Formula, Space group, Method, Remark, Result
CuGa2RhS5, P1, r2SCAN+rVV10, -, energy above competing phases -6 meV/atom
K₈SrCaW₄ReO₂₀(AsO₄), "P1, triclinic", DFT-HSE06, -, energy above competing phases 23 meV/atom
BePtSe₃, "P3m1, trigonal", r2SCAN+rVV10, -, energy above competing phases 16 meV/atom; states at Fermi level 0.09 per eV per atom
SnBi2, R-3m, r2SCAN+rVV10, with spin-orbit coupling, energy above competing phases 59 meV/atom
Cr₄Sb₂P₃, "Pmn2₁, orthorhombic", r2SCAN+rVV10, -, energy above competing phases 78 meV/atom; cohesive energy 3.81 eV/atom; states at Fermi level 0.24 per eV per atom
Nb₇Ge₃, "Pnma, orthorhombic", DFT-r2SCAN, -, energy above competing phases -7 meV/atom; states at Fermi level 0.30 per eV per atom
Zn2SnSiN4, Pna21, r2SCAN+rVV10, -, energy above competing phases 34 meV/atom; cohesive energy 4.41 eV/atom
CaC₂As₂, "P1̄, triclinic", DFT-r2SCAN, -, energy above competing phases 71 meV/atom; states at Fermi level 0.15 per eV per atom
ScInSb2, Pm, r2SCAN+rVV10, -, energy above competing phases 69 meV/atom; cohesive energy 3.71 eV/atom
Bi₂MnFeO₆, "P1, triclinic", DFT-r2SCAN, with spin-orbit coupling, energy above competing phases 47 meV/atom
Cu₁₅O₁₂(AsO₄)₂, "P1̄, triclinic", DFT-r2SCAN, -, energy above competing phases 31 meV/atom
Cu₅FeSc₂Ga₃AlO₁₃, "P3m1, trigonal", r2SCAN+U, -, energy above competing phases 67 meV/atom
AgPtAuO₂, "P2/m, monoclinic", DFT-r2SCAN, -, energy above competing phases 45 meV/atom; states at Fermi level 0.29 per eV per atom
ε-Fe₂N, "P3̄1m, trigonal", DFT-r2SCAN, -, energy above competing phases 108 meV/atom; states at Fermi level 0.47 per eV per atom
Sr₂ZnI₆, "P2₁/c, monoclinic", DFT-r2SCAN, -, energy above competing phases 3 meV/atom
Ta₇BiP, "C2/m, monoclinic", r2SCAN+rVV10, -, energy above competing phases 24 meV/atom; cohesive energy 7.45 eV/atom; states at Fermi level 0.55 per eV per atom
Cr3Ir4MoO20, P1, DFT-r2SCAN, -, energy above competing phases 104 meV/atom; states at Fermi level 0.22 per eV per atom
ZnAl₂Si₂, "Pmma, orthorhombic", DFT-r2SCAN, -, energy above competing phases 33 meV/atom; cohesive energy 3.57 eV/atom; states at Fermi level 0.20 per eV per atom
GaBi, Pnnm, r2SCAN+rVV10, with spin-orbit coupling, energy above competing phases 88 meV/atom
HoIr3B, Pm-3m, DFT-r2SCAN, with spin-orbit coupling, energy above competing phases 44 meV/atom
La2FeRhTe6, P21/m, r2SCAN+rVV10, -, energy above competing phases 81 meV/atom; states at Fermi level 0.33 per eV per atom
Y₃MnO₆, "P2/c, monoclinic", r2SCAN+U, -, energy above competing phases 53 meV/atom
BF3, P212121, r2SCAN+rVV10, -, energy above competing phases -1087 meV/atom
Gd₂MnCrO₆, "P2₁/c, monoclinic", r2SCAN+U, -, energy above competing phases 23 meV/atom